Calculated properties

compound & system & theory & remark & result \\
\hline
the gas-phase protolysis TaCp(CO)4 + CH3OH → Ta(CH3O)(CO)4 + CpH & - & PW6B95-D3(BJ)//ωB97X-D3(BJ) & the same calculation in ωB97M-V missed its lab check on activation energies & Δ‡H at 298 K (singlet PES, referenced to separated reactants) 120.8 kJ mol⁻¹ \\
gas-phase abstraction Co(tmeda)Cl$_2$ + OH → Co(CH$_3$N(CH$_3$)CH$_2$CHN(CH$_3$)CH$_3$)Cl$_2$ + H$_2$O & tmeda: tetramethylethylenediamine & PW6B95-D3(BJ)//ωB97X-D3(BJ) & the same calculation in ωB97M-V missed its lab check on activation energies; spin-contaminated; part of the path wasn't followed, so the barrier may be higher; a far lower saddle may exist & transition-state enthalpy relative to the separated reactants at 298 K for the triplet pathway -5.8 kJ mol⁻¹ \\
gas-phase reaction SiF$_2$(CH$_3$)(N(CH$_3$)$_2$) + HF → SiF$_3$N(CH$_3$)$_2$ + CH$_4$ & - & ωB97M-V//ωB97X-D3(BJ) & this method missed its lab check on activation energies & Δ‡H at 298 K (singlet PES, referenced to separated reactants) 124.9 kJ mol⁻¹ \\
the gas-phase protolysis Mo(CH2CHCH2)Cp(CO)2 + (CH3)3CNH2 → Mo((CH3)3CNH)Cp(CO)2 + CH3CHCH2 & - & PW6B95-D3(BJ)//ωB97X-D3(BJ) & the same calculation in ωB97M-V missed its lab check on activation energies & Δ‡H at 298 K (singlet PES, referenced to separated reactants) 126.4 kJ mol⁻¹ \\
Rh(hfac)(CO)$_2$ + Al(CH$_3$)$_2$Cl → RhCl(CO)$_2$ + Al(hfac)(CH$_3$)$_2$ (gas phase) & hfac: hexafluoroacetylacetonate & PBE0-D3(BJ)//ωB97X-D3(BJ) & not checked against measurements; the saddle lies below the separated products & Δ‡H at 298 K (singlet PES, referenced to separated reactants) -43.0 kJ mol⁻¹ \\
the gas-phase protolysis GeClF3 + HF → GeF4 + HCl & - & CCSD(T)//ωB97X-D3(BJ) & the same calculation in ωB97M-V missed its lab check on activation energies; its basis overbinds saddles with such heavy atoms, so the barrier is probably too low & Δ‡H at 298 K (singlet PES, referenced to separated reactants) 102.6 kJ mol⁻¹ \\
the gas-phase ligand exchange SiHCl3 + GeH4 → SiH2Cl2 + GeH3Cl & - & CCSD(T)//ωB97X-D3(BJ) & not checked against measurements; its basis overbinds saddles with such heavy atoms, so the barrier is probably too low & Δ‡H at 298 K (singlet PES, referenced to separated reactants) 208.0 kJ mol⁻¹ \\
the gas-phase reaction CoCp2 + SiF(OSiH3)3 → CoCpF + Si(OSiH3)3(cyclo[CHCHCHCHCH]) & second reactant: a molecular model of a fluoride; surface modeled: silica & PW6B95-D3(BJ)//ωB97X-D3(BJ) & not checked against measurements; the saddle lies below the separated products; spin-contaminated & ΔH‡(298 K) relative to separated reactants on the doublet surface 157.4 kJ mol⁻¹ \\
gas-phase conversion of Mo(OH)$_3$Cl$_2$ to Mo(OH)$_4$Cl via protonolysis by H$_2$O with release of HCl & - & ωB97M-V//ωB97X-D3(BJ) & this method missed its lab check on activation energies & ΔH‡(298 K) relative to separated reactants on the doublet surface 15.5 kJ mol⁻¹ \\
gas-phase addition WOF4 + SiCl(CH3)3 → W(Si(CH3)3(O))ClF4 & - & PW6B95-D3(BJ)//ωB97X-D3(BJ) & not checked against measurements & Δ‡H at 298 K (singlet PES, referenced to separated reactants) 74.5 kJ mol⁻¹ \\
the gas-phase protolysis TaBr5 + HN(CH3)2 → Ta(N(CH3)2)Br4 + HBr & - & r2SCAN-D4//ωB97X-D3(BJ) & the same calculation in ωB97M-V missed its lab check on activation energies; part of the path wasn't followed, so the barrier may be higher & Δ‡H at 298 K (singlet PES, referenced to separated reactants) 25.3 kJ mol⁻¹ \\
gas-phase conversion of SiBr$_3$OH to SiBr$_2$(OH)$_2$ via protonolysis by H$_2$O with release of HBr & - & PW6B95-D3(BJ)//ωB97X-D3(BJ) & the same calculation in ωB97M-V missed its lab check on activation energies; part of the path wasn't followed, so the barrier may be higher & Δ‡H at 298 K (singlet PES, referenced to separated reactants) 53.5 kJ mol⁻¹ \\
formation of Sn(N(CH$_3$)$_2$)(CH$_3$)$_3$ and SiH$_3$CH$_3$ from Sn(CH$_3$)$_4$ and SiH$_3$N(CH$_3$)$_2$ by gas-phase ligand exchange & - & ωB97M-V//ωB97X-D3(BJ) & not checked against measurements & Δ‡H at 298 K (singlet PES, referenced to separated reactants) 158.7 kJ mol⁻¹ \\
gas-phase reaction of Co(acac)2 with HI to form Co(acac)I and enol acetylacetone & Hacac: acetylacetone (enol), acac: acetylacetonate & ωB97M-V//ωB97X-D3(BJ) & this method missed its lab check on activation energies; the saddle lies below the separated products & ΔH‡ for the quartet channel at T = 298 K referenced to the isolated reactants -7.2 kJ mol⁻¹ \\
gas-phase conversion of Rh(CH$_2$CHCH$_2$)$_3$ to Rh(CH$_2$CHCH$_2$)$_2$(CH$_3$S) via protonolysis by CH$_3$SH with release of CH$_3$CHCH$_2$ & - & PBE0-D3(BJ)//ωB97X-D3(BJ) & the same calculation in ωB97M-V missed its lab check on activation energies & Δ‡H at 298 K (singlet PES, referenced to separated reactants) 0.7 kJ mol⁻¹ \\
the gas-phase protolysis MoCl4 + CH3SH → Mo(CH3S)Cl3 + HCl & - & PBE0-D3(BJ)//ωB97X-D3(BJ) & the same calculation in ωB97M-V missed its lab check on activation energies; the saddle lies below the separated products & transition-state enthalpy relative to the separated reactants at 298 K for the triplet pathway 5.8 kJ mol⁻¹ \\
the gas-phase protolysis Sn(CH3)(OH)3 + H2O → Sn(OH)4 + CH4 & - & PW6B95-D3(BJ)//ωB97X-D3(BJ) & the same calculation in ωB97M-V missed its lab check on activation energies & Δ‡H at 298 K (singlet PES, referenced to separated reactants) 128.5 kJ mol⁻¹ \\
abstraction Al(CH$_3$CH(CH$_3$)O)(CH$_3$)$_2$ + CF$_3$ → Al(CH$_3$C(CH$_3$)O)(CH$_3$)$_2$ + CHF$_3$ in the gas phase & - & r2SCAN-D4//ωB97X-D3(BJ) & the same calculation in ωB97M-V missed its lab check on activation energies & ΔH‡(298 K) relative to separated reactants on the doublet surface -14.5 kJ mol⁻¹ \\
the gas-phase silylation Ti(CH3)Cl3 + SiHCl3 → Ti(SiCl3)(CH3)Cl2 + HCl & - & ωB97M-V//ωB97X-D3(BJ) & not checked against measurements & Δ‡H at 298 K (singlet PES, referenced to separated reactants) 196.8 kJ mol⁻¹ \\
gas-phase addition Mo((CH3)3CN)2Cl2 + N2H4 → Mo((CH3)3CNH)((CH3)3CN)(NH2NH)Cl2 & - & r2SCAN-D4//ωB97X-D3(BJ) (ωB97X-V for some structures) & not checked against measurements & Δ‡H at 298 K (singlet PES, referenced to separated reactants) 38.9 kJ mol⁻¹ \\
AlH$_2$(CH$_3$) + SiH$_4$ → AlH$_3$ + SiH$_3$CH$_3$ (gas-phase ligand exchange) & - & r2SCAN-D4//ωB97X-D3(BJ) & not checked against measurements & Δ‡H at 298 K (singlet PES, referenced to separated reactants) 75.2 kJ mol⁻¹ \\
the gas-phase oxidative addition IrCl(CO)3 + HI → IrHClI(CO)3 & - & r2SCAN-D4//ωB97X-D3(BJ) & the same calculation in ωB97M-V missed its lab check on activation energies & Δ‡H at 298 K (singlet PES, referenced to separated reactants) 6.9 kJ mol⁻¹ \\
the gas-phase protolysis SiH2I2 + CH3SH → SiH2ISCH3 + HI & - & r2SCAN-D4//ωB97X-D3(BJ) & the same calculation in ωB97M-V missed its lab check on activation energies; part of the path wasn't followed, so the barrier may be higher & Δ‡H at 298 K (singlet PES, referenced to separated reactants) 50.1 kJ mol⁻¹ \\
the gas-phase protolysis SiH(N(CH3)2)(OH)2 + H2O → Si(N(CH3)2)(OH)3 + H2 & - & CCSD(T)//ωB97X-D3(BJ) & the same calculation in ωB97M-V missed its lab check on activation energies & Δ‡H at 298 K (singlet PES, referenced to separated reactants) 128.9 kJ mol⁻¹ \\